Computed values

Q: What does HSE06 give for the Sr_Hf–N_O complex in monoclinic hafnium dioxide [P2_1/c] (charge +2, spin 1/2, on the O site with 3 Hf at a mean 2.08 Å, about C1 symmetry, nucleus: Hf with 7 O at 2.03 to 2.36 Å, 3.24 Å from the atom with the most spin) (remark: the isotropic part lacks core polarization)?
A: The isotropic hyperfine coupling constant of ¹⁷⁷Hf is 17.1 MHz and the ¹⁷⁷Hf anisotropic hyperfine parameter b (A∥ = a + 2b) is 1.83 MHz.